First-principles data

r2SCAN+U gives vanadium fluoride (V2F7) (#15) a ρ of 3.02 g/cm^3 and an energy above the lowest-energy combination of other phases of 7 meV/atom.
DFT (PBEsol) predicts that intermetallic YCoNi2 (#166) has a ρ of 7.97 g/cm^3 and a Fermi-level density of states of 1.10 per eV per atom.
r2SCAN+rVV10 predicts that SnSi3S8 (#82) has a ρ of 2.61 g/cm^3 and an E_coh of 4.20 eV per atom.
In experiments on MgI2 (P-3m1), the density is 4.43 g/cm³ (298 K) and the cohesive energy is 2.52 eV per atom (heats of formation). r2SCAN+rVV10 gives MgI2 (magnesium diiodide) (#58) a ρ of 4.56 g/cm^3, an energy above the lowest-energy combination of other phases of 63 meV/atom and an E_coh of 2.73 eV per atom.